Calculated properties

transition-state theory on optB88-vdW//r2SCAN+rVV10 gives the reaction O-H* + MoO2Cl2 → O-MoO2Cl* + HCl at a full inhibitor layer of (dimethylamino)dimethyl(octyl)silane (bound by SiMe2(nOct)(NMe2) + H* → SiC10H23* + C2H7N; 2.7 per nm²), less one molecule per cell, on amorphous Al2O3 with 7.2×10¹⁴ OH/cm² (in-plane cell area 1.11 nm², pressure of the gas 10 Pa) (remark: not checked against measurements; from a constrained structure, not a true saddle; one patch of a glass that a learned potential made; the slab has a lower form; the top may be a constrained point on the way into the layer; with estimated vibrations) a decadic logarithm of the rate coefficient in s⁻¹ for reaction out of the adsorbed state at 400 °C of 8.7 and a log10 of the reactive sticking probability at 400 °C of -3.8.

transition-state theory on rev-vdW-DF2//r2SCAN+rVV10 predicts that the reaction O-H* + Hf(NEtMe)4 → O-Hf(NEtMe)3* + HNEtMe (Hf(NEtMe)4 = tetrakis(ethylmethylamido)hafnium) at a full inhibitor layer of ethanol (bound by EtOH + OH* → C2H5O* + H2O; 5.9 per nm²), less one molecule per cell, on amorphous HfO2 with 6.7 OH per nm² (1.19 nm² cell, gas at 10 Pa) (remark: not checked against measurements; crowded by its periodic images; one patch of a glass that a learned potential made; with estimated vibrations) has a decadic logarithm of the rate coefficient in s⁻¹ for reaction out of the adsorbed state at 250 °C of -14.1.

transition-state theory on optB88-vdW//r2SCAN+rVV10 gives the reaction Mo(cht)(CO)3 → C10H7MoO3* + H* (by C-H scission; Mo(cht)(CO)3 = tricarbonyl(cycloheptatriene)molybdenum) at a full inhibitor layer of butylphosphonic acid (bound by BuPO3H2 → PC4H10O3* + ½ H2; 5.4 per nm²) on bare (110) face of tungsten (in-plane cell area 1.48 nm², pressure of the gas 10 Pa) (remark: not checked against measurements; a surface atom is drawn up, over an unknown barrier; from a constrained structure, not a true saddle; the inhibitors move aside, over an unknown barrier; with estimated vibrations) a decadic logarithm of the rate coefficient in s⁻¹ for reaction out of the adsorbed state at 250 °C of -80.3.

transition-state theory on optB88-vdW//r2SCAN+rVV10 predicts that the reaction C6H9* + H2 → hexyne + H* at a full inhibitor layer of 3-hexyne (bound by hexyne → C6H9* + ½ H2; 3.4 per nm²) on bare (0001) face of cobalt (in-plane cell area 1.47 nm², pressure of the gas 10 Pa) (remark: r2SCAN+rVV10 missed its lab check on layers' densities and losses; a higher saddle may lie on the way; a lower path may exist) has a decadic logarithm of the rate coefficient in s⁻¹ for reaction out of the adsorbed state at 250 °C of 10.3, a log10(k_rev/s⁻¹) at 250 °C of 8.7 and a log10 of the reactive sticking probability at 250 °C of -6.1.

transition-state theory on optB88-vdW//r2SCAN+rVV10 gives the reaction CoCp(CO)2 → Co(C5H5)(CO)* + CO* (CoCp(CO)2 = dicarbonyl(cyclopentadienyl)cobalt) on bare Mo(110) (1.12 nm² cell, gas at 10 Pa) (remark: r2SCAN+rVV10 missed its lab check on sticking probabilities; a structure isn't fully relaxed; the adsorbed molecule has a nearly broken bond) a decadic logarithm of the rate coefficient in s⁻¹ for reaction out of the adsorbed state at 250 °C of 9.1.

transition-state theory on optB88-vdW//r2SCAN+rVV10 predicts that the reaction RuO4 → RuO4 (which only trades O with the surface, and is left with no bond to it) on α-cristobalite SiO2(101) at a coverage of 4.9 Cl nm⁻² (in-plane cell area 1.63 nm², pressure of the gas 10 Pa) (remark: r2SCAN+rVV10 missed its lab check on sticking probabilities; with estimated vibrations) has a decadic logarithm of the rate coefficient in s⁻¹ for reaction out of the adsorbed state at 250 °C of -14.9.

transition-state theory on rev-vdW-DF2//r2SCAN+rVV10 gives the reaction [C5H14NSi]* + CoCp2 → C5H5* + [C5H14NSi]Co(C5H5)* (CoCp2 = bis(cyclopentadienyl)cobalt) at a full inhibitor layer of (dimethylamino)trimethylsilane (bound by SiMe3(NMe2) → SiC5H14N* + ½ H2; 1.9 per nm²) on bare (0001) face of ruthenium (in-plane cell area 1.57 nm², pressure of the gas 10 Pa) (remark: not checked against measurements; from a constrained structure, not a true saddle; its electronic state is in doubt; with estimated vibrations) a decadic logarithm of the rate coefficient in s⁻¹ for reaction out of the adsorbed state at 250 °C of -27.7.

transition-state theory on optB88-vdW//r2SCAN+rVV10 gives the reaction Ru(EtCp)2 → Ru(EtCp)* + EtCp* (Ru(EtCp)2 = bis(ethylcyclopentadienyl)ruthenium) at a full inhibitor layer of octylphosphonic acid (bound by OctPO3H2 → PC8H18O3* + ½ H2; 5.4 per nm²) on bare (111) face of copper (in-plane cell area 1.48 nm², pressure of the gas 10 Pa) (remark: not checked against measurements; a surface atom is drawn up, over an unknown barrier; from a constrained structure, not a true saddle; the inhibitors move aside, over an unknown barrier; with estimated vibrations) a decadic logarithm of the rate coefficient in s⁻¹ for reaction out of the adsorbed state at 250 °C of -70.7.